First-principles data

compound  symmetry  system  theory  remark  result
CuSn2  C2/m, No. 12  lattice parameters set to AgSn2 values  mBEEF  -  density of states within about 0.2 eV of the Fermi level 0.398 states/eV per atom
IrSn2  I4/mcm, No. 140  -  optB86b-vdW  -  density of states within about 0.2 eV of the Fermi level 0.364 states/eV per atom; energy relative to the Fm-3m structure 40.44 meV/atom
SrPdAg4  P-6m2, No. 187  -  MS-PBEl  -  density of states within about 0.2 eV of the Fermi level 0.279 states/eV per atom
AuPbAs  P3m1, No. 156  lattice parameters set to AuSnAs values  DFT-PBEsol  -  density of states within about 0.2 eV of the Fermi level 0.459 states/eV per atom; mean Fermi velocity 9.898 10⁵ m/s
YTi2Mn3  P4/mmm, No. 123  -  r2SCAN+SOC  doubtful  density of states within about 0.2 eV of the Fermi level 0.962 states/eV per atom; largest spin moment on one atom 2.862 μB; largest orbital moment on one atom, in size 0.008 μB
B2 TiCo  Pm-3m  +2.25% shear strain between [001] and [110]  DFT (r2SCAN)  -  density of states within about 0.2 eV of the Fermi level 0.599 states/eV per atom; mean Fermi velocity 4.179 10⁵ m/s; spin polarisation near the Fermi level 65.72 %; largest spin moment on one atom 1.378 μB; energy relative to the unstrained cell 1.904 meV/atom; shear stress 2.062 GPa
Y3Rh2In  P4/mmm  -  DFT (LDA)  -  density of states within about 0.2 eV of the Fermi level 0.536 states/eV per atom
La2Au  R-3m, No. 166  -  DFT-PBEsol  -  density of states within about 0.2 eV of the Fermi level 1.452 states/eV per atom; mean Fermi velocity 2.929 10⁵ m/s; elastic constant C11 32.08 GPa; elastic constant C12 25.51 GPa; elastic constant C13 28.43 GPa; elastic constant C33 45.10 GPa
In2AlGaN3As  Cm  -  DFT (LDA)  -  density of states within about 0.2 eV of the Fermi level 0.123 states/eV per atom
Sn3Se4Te2  P-3m1, No. 164  -0.8% [11-20] uniaxial strain  r2SCAN+D3(BJ)  -  density of states within about 0.2 eV of the Fermi level 0.159 states/eV per atom; energy relative to the unstrained cell 0.359 meV/atom; uniaxial stress, positive in tension -0.534 GPa
Ta4ZnC2S  P-6m2  -  SG4  -  density of states within about 0.2 eV of the Fermi level 0.438 states/eV per atom
AgPdSn  Cm  on the lattice of AgInSn  WC  -  density of states within about 0.2 eV of the Fermi level 0.474 states/eV per atom; mean Fermi velocity 6.132 10⁵ m/s; Drude plasma energy (mean over directions) 5.272 eV; resistivity times mean free path, ρλ (mean over directions) 13.60 10⁻¹⁶ Ω m²
Mo2SnN  P6_3/mmc, No. 194  -  hybrid DFT (HSE06)  -  density of states within about 0.2 eV of the Fermi level 0.560 states/eV per atom
ordered CaIn0.5Ga0.5As  P4mm, No. 99  P = 3 GPa  HISS  -  density of states within about 0.2 eV of the Fermi level 0.208 states/eV per atom
Sc2MnAuC  P4/mmm, No. 123  P = 4 GPa  DFT-PBEsol  not the ground state  density of states within about 0.2 eV of the Fermi level 0.688 states/eV per atom; largest spin moment on one atom 0.000 μB
Ti2ZnN  P63/mmc  +1.2% uniaxial strain along [1-100]  MS0  -  density of states within about 0.2 eV of the Fermi level 0.452 states/eV per atom
W4GaGe  P4/mmm  -  DFT-PBEsol  -  density of states within about 0.2 eV of the Fermi level 0.784 states/eV per atom; Drude plasma energy (mean over directions) 5.026 eV; Drude plasma energy (in the basal plane) 4.555 eV; Drude plasma energy (along c) 5.856 eV; resistivity times mean free path, ρλ (mean over directions) 9.756 10⁻¹⁶ Ω m²; resistivity times mean free path, ρλ (in the basal plane) 10.92 10⁻¹⁶ Ω m²
In2Al3N4Sb  Cm, No. 8  -  DFT-PBEsol  -  density of states within about 0.2 eV of the Fermi level 0.175 states/eV per atom
Nb7Au  P4/mmm  -  optB88-vdW  -  density of states within about 0.2 eV of the Fermi level 0.929 states/eV per atom
MAX-phase V2CGe  -  P = 3 GPa  revTPSS  -  density of states within about 0.2 eV of the Fermi level 0.624 states/eV per atom
LuRu  Pm-3m, No. 221  -  hybrid DFT (HSE06)  -  density of states within about 0.2 eV of the Fermi level 0.475 states/eV per atom; mean Fermi velocity 8.998 10⁵ m/s
Hf2VCN2  Cm, No. 8  -  hybrid DFT (HSE06)  -  density of states within about 0.2 eV of the Fermi level 0.484 states/eV per atom
RuPt  P4/mmm  on the lattice of FePt  r2SCAN+rVV10  -  density of states within about 0.2 eV of the Fermi level 1.244 states/eV per atom; mean Fermi velocity 5.255 10⁵ m/s
YSi2  P6/mmm, No. 191  +0.8% [0001] uniaxial strain  hybrid DFT (HSE06)  -  density of states within about 0.2 eV of the Fermi level 0.587 states/eV per atom; mean Fermi velocity 6.703 10⁵ m/s; energy relative to the unstrained cell 0.582 meV/atom; uniaxial stress, positive in tension 0.737 GPa
ScZrV2Bi2  I4mm, No. 107  -  WC  -  density of states within about 0.2 eV of the Fermi level 0.768 states/eV per atom
YCu3Zn2  Cmmm, No. 65  -  DFT (LDA)  -  density of states within about 0.2 eV of the Fermi level 0.557 states/eV per atom
ZnCP2  R-3m, No. 166  -  PBEsol+D3(BJ)  -  density of states within about 0.2 eV of the Fermi level 0.395 states/eV per atom; mean Fermi velocity 7.284 10⁵ m/s
CoAlSi  P2_1/m, No. 11  P = 3 GPa  HSE03  -  density of states within about 0.2 eV of the Fermi level 0.378 states/eV per atom
AgAl4  R-3m, No. 166  lattice parameters set to CoAl4 values  DFT-PBEsol  -  density of states within about 0.2 eV of the Fermi level 0.321 states/eV per atom
VRuSi  I4mm, No. 107  -  r2SCAN+D3(BJ)-ATM  -  density of states within about 0.2 eV of the Fermi level 0.570 states/eV per atom; mean Fermi velocity 3.722 10⁵ m/s; Drude plasma energy (mean over directions) 4.434 eV; Drude plasma energy (in the basal plane) 4.182 eV; Drude plasma energy (along c) 4.901 eV; resistivity times mean free path, ρλ (mean over directions) 10.94 10⁻¹⁶ Ω m²
ScSi2  Cmcm  -  r2SCAN+D3(BJ)  -  density of states within about 0.2 eV of the Fermi level 0.337 states/eV per atom
TiNbSi  P4/nmm, No. 129  -  optB88-vdW  -  density of states within about 0.2 eV of the Fermi level 0.636 states/eV per atom